DFT results

We ran LAK on r2SCAN geometries on an O atom (bonded to 1 In, 1 Ga and 1 Zn; to 2 In, 1 Ga and 1 Zn without the defect; 3.28 Å from the defect) at an O vacancy (charge 0; the missing O was bonded to 2 In and 2 Ga; nearest metals Ga at 1.7 Å, In at 1.9 Å, Ga at 2.6 Å, In at 2.7 Å and Ga at 3.6 Å) in amorphous In-Ga-Zn-O (In:Ga:Zn = 2:3:1) (remark: such values missed their lab check; a learned potential made the glass) and found that its quadrupole coupling C_Q of ¹⁷O is 3.34 MHz.